Computed values

Calculations on the gas-phase ion-pair formation e⁻ + ScCl3(SMe2) → ScCl3⁻ + Me2S⁺ + e⁻ with r2SCAN-D4//ωB97X-D3(BJ) (remark: not checked against measurements) yield a thermochemical threshold at 0 K of 7.91 eV.

With r2SCAN-D4//ωB97X-D3(BJ), we obtain for the gas-phase dissociative ionization e⁻ + SeOF → SeF⁺ + O + 2 e⁻ (remark: not checked against measurements) a thermochemical threshold at 0 K of 14.35 eV.

With ωB97M-V//ωB97X-D3(BJ), we obtain for the gas-phase dissociative ionization e⁻ + Si(iBu)Cl2 → SiCl2⁺ + iBu + 2 e⁻ (remark: not checked against measurements) a thermochemical threshold at 0 K of 11.44 eV.

Calculations on the Cl-loss channel forming WClBr$_2$⁻ in DEA to gaseous WCl$_2$Br$_2$ with r2SCAN-D4//ωB97X-D3(BJ) (remark: not checked against measurements) yield a thermochemical threshold at 0 K of 2.17 eV.